Simulation summary

low-density non-crystalline InGaZnO<sub>4</sub> (mass density 4.75 g/cm³), O atom (bonded to 1 In, 1 Ga and 1 Zn; 3.36 Å from the defect) at an O vacancy holding one H (charge -1; as H on metal; the missing O was bonded to 2 In, 1 Ga and 1 Zn; nearest metals Ga at 1.7 Å, Zn at 2.6 Å, In at 2.6 Å, In at 3.0 Å and Zn at 3.4 Å) / LAK on r2SCAN geometries (remark: such values missed their lab check; a learned potential made the glass; it may ionize in a larger cell; metals trap two of the electrons, and in HSE06 such forms are almost never as stable as charge +1; includes a lasting rearrangement of the glass) / quadrupole coupling C_Q of ¹⁷O 5.11 MHz